Gallium at the tin position (Ga_Sn) in Rh3BSn (I4/mcm) (site fraction 1/6) was studied in r2SCAN meta-GGA, where its lattice constant a equals 5.706 Å, its c-axis length equals 8.455 Å, its mean dopant-site bond length (CN = 8) equals 2.690 Å and its atomic volume change ΔΩ/Ω0 equals -1.131 %.